| Crystal | Space group | Case | Method | Remark | E$_{f}$ [eV] |
|---|---|---|---|---|---|
| Rb$_{2}$NaAsF$_{6}$ | Fm$\bar{3}$m | neutral Na antisite on the Rb site (Na$_\text{Rb}$), 40-atom supercell, referenced to the pure elements | DFT-PBEsol | - | 0.58 |
| InGa$_{4}$P$_{2}$Sb$_{3}$ | R3m | neutral Sb vacancy (V$_\text{Sb}$) (site 1 of 3), 30-atom supercell, referenced to the pure elements | DFT-HSE06 | doubtful: it includes the strain energy of another functional's geometry | 3.41 |
| HfSn$_{2}$S$_{2}$Se$_{4}$ | - | neutral S vacancy (V$_\text{S}$) in a sheet, 27-atom supercell, referenced to the pure elements | DFT-PBEsol | - | 1.00 |
| Ca$_{2}$MgAu | P4/mmm | neutral Ca antisite on the Mg site (Ca$_\text{Mg}$), 32-atom supercell, referenced to the pure elements | DFT (LDA) | doubtful: it includes the strain energy of another functional's geometry | 0.02 |
| HfTeHI | R3m | neutral I vacancy (V$_\text{I}$), 28-atom supercell, referenced to the pure elements | r2SCAN+D3(BJ) | - | 3.04 |
| Ba3LaAu4 | P4/mmm | neutral La-on-Ba antisite (8-fold site), 32-atom cell, from the pure elements | DFT-r2SCAN | - | -0.04 |
| ordered Hf$_{0.5}$Ti$_{1.5}$C | P6$_{3}$/mmc | neutral Hf vacancy (V$_\text{Hf}$), 48-atom supercell, referenced to the pure elements | PET-OMat-S (machine-learned potential) | - | 1.97 |
| Bi$_{5}$SbSe$_{3}$Te$_{6}$ | - | neutral Te vacancy (V$_\text{Te}$) (site 5 of 6) in a sheet, 30-atom supercell, referenced to the pure elements | DFT-r2SCAN | - | 1.76 |
| InGa3Al2As6 | P1 | neutral As interstitial, 24-atom cell, from the pure elements | DFT-r2SCAN | - | 3.37 |
| NbMnRu$_{2}$ | P4/mmm | neutral Ru antisite on the Nb site (Ru$_\text{Nb}$), 32-atom supercell, referenced to the pure elements | DFT-r2SCAN | - | 2.50 |
| MgTa$_{3}$Fe$_{8}$ | P3m1 | neutral Ta vacancy (V$_\text{Ta}$) (next to 12 Fe, 3 Mg and 1 Ta), 36-atom supercell, referenced to the pure elements | PET-OMat-S (machine-learned potential) | - | 3.18 |
| Ba2Pt3AuGa4 | P-4m2 | neutral Au interstitial, 30-atom cell, from the pure elements | DFT-PBEsol | - | 1.02 |
| CsKZn$_{2}$As$_{2}$ | P$\bar{3}$m1 | neutral Cu interstitial (Cu$_\text{i}$), 24-atom supercell, referenced to the pure elements | BLYP+D3(BJ) | doubtful: it includes the strain energy of another functional's geometry | 2.38 |
| HfZrNbN$_{3}$ | P$\bar{6}$m2 | neutral Zr vacancy (V$_\text{Zr}$), 48-atom supercell, referenced to the pure elements | MS1 | doubtful: it includes the strain energy of another functional's geometry | 3.08 |
| Ge7S3Se2Te2 | Cm | neutral Se-on-Te antisite (site 2 of 2), 42-atom cell, from the pure elements | DFT-r2SCAN | doubtful: it includes the strain energy of another functional's geometry | -0.55 |
| TiMn2O6 | P-31m | neutral Mn vacancy, 27-atom cell, from the pure elements | DFT-r2SCAN | not the ground state | 10.14 |
| Y4CaSrS8 | R3m, No. 160 | V_S[0] (next to 1 Sr and 3 Y), 28 atoms per supercell, pure elements as reference | DFT-HSE06 | - | 4.97 |
| Hf$_{4}$TaNb$_{3}$N$_{8}$ | Pm | neutral Hf vacancy (V$_\text{Hf}$) (site 2 of 4), 32-atom supercell, referenced to the pure elements | MACE-MPA-0 (machine-learned potential) | - | 3.02 |
| ZrNbGe2Sb2 | P4mm | neutral C interstitial, 24-atom cell, from the pure elements | LAK | doubtful: it includes the strain energy of another functional's geometry | 2.85 |
| barium cadmium pyrophosphate (BaCdP$_{2}$O$_{7}$) | P$\bar{1}$ | neutral P antisite on the Cd site (P$_\text{Cd}$), 44-atom supercell, referenced to the pure elements | OFR2 | doubtful: it includes the strain energy of another functional's geometry | 2.96 |
| La2Ir4CuGa3 | P-4m2 | neutral Ga vacancy (4-fold site), 30-atom cell, from the pure elements | PET-MAD-S 1.6 (machine-learned potential) | - | 2.62 |
| Cs2AgCl7 | C2/m | neutral Cl vacancy (2-fold site), 30-atom cell, from the pure elements | DFT-r2SCAN | - | 0.78 |
| TiSn$_{3}$S$_{4}$Te$_{4}$ | Cm | neutral S antisite on the Sn site (S$_\text{Sn}$) (next to 3 S and 3 Te), 24-atom supercell, referenced to the pure elements | DFT-r2SCAN | doubtful: the cell, or its vacuum, may be too small for this result | 1.41 |
| alamosite (lead metasilicate) | - | neutral O interstitial (O$_\text{i}$), 60-atom supercell, referenced to the pure elements | SevenNet-0 (machine-learned potential) | - | 1.66 |
| ScPd$_{14}$Ag | P4/mmm | neutral Pd vacancy (V$_\text{Pd}$) (site 1 of 5), 32-atom supercell, referenced to the pure elements | DFT-r2SCAN | - | 1.52 |
| HfZr2VTe8 | P2/m | neutral Te vacancy (site 2 of 4), 24-atom cell, from the pure elements | r2SCAN+D3(BJ) | - | 3.07 |
| HfNb5C3N3 | P3m1 | neutral C-on-N antisite (site 2 of 3), 48-atom cell, from the pure elements | SevenNet-0 (machine-learned potential) | - | 1.08 |
| ordered RuGe$_{0.125}$Si$_{0.875}$ | P4/mmm | neutral Si vacancy (V$_\text{Si}$) (site 3 of 5), 32-atom supercell, referenced to the pure elements | MS-B86bl | doubtful: it includes the strain energy of another functional's geometry | 1.44 |
| PdNi$_{3}$Au$_{3}$In$_{3}$ | P3m1 | neutral Au vacancy (V$_\text{Au}$) (next to 3 Au, 3 In and 5 Ni), 30-atom supercell, referenced to the pure elements | DFT-r2SCAN | - | 1.68 |
| Hf$_{6}$ZrCN$_{6}$ | R3m | neutral Hf vacancy (V$_\text{Hf}$) (site 3 of 6), 42-atom supercell, referenced to the pure elements | r2SCAN+SOC | doubtful: it includes the strain energy of another functional's geometry | 1.96 |
| Ga$_{2}$AlN$_{2}$P | P6$_{3}$mc | neutral Al vacancy (V$_\text{Al}$), 36-atom supercell, referenced to the pure elements | DFT-PBEsol | - | 4.69 |
| InAl$_{5}$As$_{5}$Sb | Cm | neutral Sb antisite on the As site (Sb$_\text{As}$) (site 5 of 5), 36-atom supercell, referenced to the pure elements | DFT-HSE06 | doubtful: it includes the strain energy of another functional's geometry | 0.75 |